| formula | space group | system | theory | remark | electron effective mass m* [m0] |
|---|---|---|---|---|---|
| I₇Ta₃Te | P6₃mc | free-standing 2D crystal, 1 ML | r2SCAN+D3(BJ)+SOC | doubtful | 1.88 |
| Bi₃S₂Sb₃Te₇ | P1 | - | rVV10 | - | 0.17 |
| ordered SnS₁.₆Se₀.₄ | C2/m | free-standing 2D crystal, 1 ML | rVV10 | doubtful | 0.44 |
| Sc2Ge2Te5 | Cm | - | optPBE-vdW | doubtful | 0.85 |
| CaHgO₂ | P6₃/mmc | - | r2SCAN+D3(BJ)-ATM | - | 0.59 |
| C₂MnO₆ | R3̄ | - | rVV10 | doubtful | 1.63 |
| BrHIY | P3̄m1 | free-standing 2D crystal, 2-layer-thick film | r2SCAN+D3(BJ) | - | 1.50 |
| ordered Mg₀.₂₅Cd₀.₂₅Zn₀.₅O | I4̄m2 | - | r2SCAN meta-GGA | - | 0.23 |